Task: estimate the SevenNet-0 (machine-learned potential) result for Si2CGe (Pm) (at 1.5 GPa) (remark: doubtful: it relaxed to a cell whose proportions differ from the given one's by over 8%).
Answer: atomic volume 15.2 Å^3/atom

Q: What does EAM (force field) give for Ni4Ta3 (R-3, rhombohedral)?
A: The atomic volume is 13.3 Å^3/atom.

Q: What does PBE+U give for VRb2O3 (Cmce, orthorhombic)?
A: The atomic volume is 20.6 Å^3/atom.

Q: What does PET-OMAD-S (machine-learned potential) give for W2GeSiO8 (Pmmm)?
A: The atomic volume is 10.0 Å^3/atom.